DFT (PBEsol) run on Sn3Ge [C2/c], (001) surface, 7.9 Å film finished: ⟨dNN⟩ = 2.888 angstrom, vertical distance between the film's topmost and bottommost nuclei = 6.642 angstrom, shortest interatomic distance = 2.603 angstrom
DFT (PBE) run on TiSiC2(10-10) surface [No. 186], 8.4 Å thick finished: ⟨dNN⟩ = 1.905 angstrom, vertical distance between the film's topmost and bottommost nuclei = 7.726 angstrom, shortest interatomic distance = 1.793 angstrom
DFT (PBEsol) run on Ta2CuAl(110) surface [No. 47], 6.9 Å thick finished: ⟨dNN⟩ = 2.734 angstrom, vertical distance between the film's topmost and bottommost nuclei = 4.939 angstrom, shortest interatomic distance = 2.708 angstrom
PBE+D3(BJ) run on arsenic triselenide [No. 12], two-dimensional (2D) nanosheet, 3-layer stack finished: ⟨dNN⟩ = 2.532 angstrom, separation of the outermost nuclei along the surface normal = 19.03 angstrom, mean layer spacing = 6.619 angstrom
DFT (PBE) run on Nb2VSn [Ama2], (010) surface, 11.0 Å film finished: ⟨dNN⟩ = 2.595 angstrom, vertical distance between the film's topmost and bottommost nuclei = 10.89 angstrom, shortest interatomic distance = 2.369 angstrom
DFT (PBE) run on LuRuB4 [Pbam], (010) surface, 11.4 Å film finished: ⟨dNN⟩ = 1.952 angstrom, vertical distance between the film's topmost and bottommost nuclei = 9.877 angstrom, shortest interatomic distance = 1.711 angstrom
DFT (PBEsol) run on iron(110) surface [No. 225], 6.0 Å thick (remark: doubtful) finished: ⟨dNN⟩ = 2.296 angstrom, vertical distance between the film's topmost and bottommost nuclei = 4.558 angstrom, shortest interatomic distance = 2.279 angstrom
DFT (PBEsol) run on Zr3Cd, (111) thin film, ≈8 Å thick, Cd → Al substitution at the outermost Cd sites finished: ⟨dNN⟩ = 3.027 angstrom, separation of the outermost nuclei along the surface normal = 4.923 angstrom, distance from a substituted site to the nearest host atom in the film = 3.023 angstrom